Q: What does r²SCAN give for Ga4LaSr (Immm)?
A: The unscreened plasma energy of the conduction electrons is 2.59 eV, the smallest eigenvalue of the unscreened plasma frequency tensor is 1.74 eV, the lowest plasmon excitation energy is 12.28 eV, the total solar absorptance of an opaque surface is 49 %, the T_vis of a 10 nm film is 35 % and the width of the photon-energy range with hyperbolic dispersion is 0.00 eV.